DFT results

- NaLiSO4 (space group I-4): r²SCAN magnetic moment 0.00 μ_B/atom
- RbLiMg2Te3 (space group P3m1): r2SCAN+rVV10 magnetic moment 0.00 μ_B/atom
- rubidium telluride (Rb4Te) (space group R-3m): rev-vdW-DF2 magnetic moment 0.00 μ_B/atom
- PbGeS3 (space group P2_1): r2SCAN+rVV10 magnetic moment 0.00 μ_B/atom